Simulation summary

amorphous (SiO2)0.753(B2O3)0.176(GeO2)0.071 by r2SCAN+rVV10 (remark: a learned potential made the glass; the cells have voids) → site-averaged B Born charge 2.20 e, site-averaged Ge Born charge 3.20 e, site-averaged O Born charge -1.58 e, site-averaged Si Born charge 3.22 e
amorphous Hf70Te30 oxide by r2SCAN+rVV10 (remark: a learned potential made the glass) → site-averaged Hf Born charge 5.02 e, site-averaged O Born charge -2.40 e, site-averaged Te Born charge 4.32 e